rev-vdW-DF2 predicts that Mo(CH3C(O)CC(CH3)O)(acac) adsorbed on Mo(110) (acac: acetylacetonate) (remark: this method missed its lab check) has a formation energy referenced to solid Mo and gas-phase CH$_4$, H$_2$O and H$_2$ of 5.49 eV.

optB88-vdW//rev-vdW-DF2 predicts that Ru(CCHCHCHCH)(C$_2$H$_5$)(CO)$_2$ (with cyclic CCHCHCHCH) adsorbed on the Ru(0001) slab (remark: the same calculation in rev-vdW-DF2 missed its lab check; a ligand is bound by another atom than usual) has a formation energy referenced to solid Ru and gas-phase CH$_4$, H$_2$O and H$_2$ of 7.41 eV.

DD-PBE0 gives O_i in a melt-quenched a-InGaZnO$_4$ model, dT/dt = -270 K/ps during the quench (at a site where it rests at charge 0 as a peroxide ion, with O bonded to In at 2.16 Å, In at 2.19 Å, Zn at 2.37 Å, and O bonded to Zn at 1.96 Å, Zn at 2.06 Å, Fermi level at the conduction band minimum, against ½O2) (remark: a learned potential made the glass; not checked against measurements, and a related check on crystals missed; a single hole may be bound too weakly; one site in one model; a lower form of another sort isn't counted) a formation energy in charge state -1 of -0.05 eV.

r2SCAN+rVV10//rev-vdW-DF2 gives atomic H on O-precovered Rh(111) (9.9 O/nm²) (1.01 nm² cell) (remark: the same calculation in rev-vdW-DF2 missed its lab check on clean surfaces; the search may have missed a lower arrangement of the layer; the slab's lower magnetic state isn't used) an E$_f$ [reference species: H$_2$(g)] of -0.16 eV and a change in E$_{ads}$ with respect to the pristine surface (positive = less strongly bound) of 0.47 eV.